DFT results

Task: estimate the SevenNet-0+D3(BJ) (machine-learned potential) result for α-Cs3Sb2Cl9 (P321) (-1.5% biaxial strain in the (11-20) plane).
Answer: energy relative to the unstrained cell 0.767 meV/atom and mean in-plane stress, positive in tension -0.243 GPa

Task: estimate the PBE result for a sheet of Sb2Se2Te.
Answer: computed smallest direct gap 0.973 eV

Q: What does r2SCAN give for KBi2 (Fd-3m) (+2.4% biaxial strain in the (001) plane) (remark: doubtful)?
A: The density of states within about 0.2 eV of the Fermi level is 0.586 states/eV per atom.

Q: What does HSE06@PBE give for Ca2SbH (P-6m2) (P = 6 GPa)?
A: The computed smallest direct gap is 2.505 eV.

Q: What does PBE give for RbNaH2O2 (Pm)?
A: The bulk modulus is 13 GPa.

Q: What does PBE+D3(BJ) give for Ru2Br3I3 (Amm2) (+2.4% biaxial strain in the (100) plane)?
A: The density of states within about 0.2 eV of the Fermi level is 0.775 states/eV per atom, the energy relative to the unstrained cell is 2.876 meV/atom and the mean in-plane stress, positive in tension is 0.650 GPa.

Q: What does PBEsol give for Hg2SnF6 (P-31m)?
A: The volume is 17 Å³ per atom.

Task: estimate the rev-vdW-DF2 result for AsF5 (I4/m) (+1% biaxial strain in the (001) plane, other dimensions held).
Answer: longest distance from F to its first shell of neighbours 1.938 Å

Task: estimate the r2SCAN result for SnHgSeTe (Pmm2) (+4.5% uniaxial strain along [010], other dimensions held).
Answer: mean distance to the nearest neighbour 2.849 Å and longest distance from Se to its first shell of neighbours 3.015 Å

Task: estimate the PET-MAD-S 1.6 (machine-learned potential) result for Ca3F2Br4 (I4/mmm) (remark: without LO-TO splitting).
Answer: highest zone-center phonon 474 cm⁻¹

Task: estimate the PET-OMAD-S (machine-learned potential) result for RuGa (Pm-3m) (on the lattice of RuSi) (remark: without LO-TO splitting).
Answer: highest zone-center phonon 268 cm⁻¹

Task: estimate the PBEsol result for ScZnAlO4 (R3m) (biaxially strained by +1% in the (0001) plane).
Answer: computed band gap 3.2 eV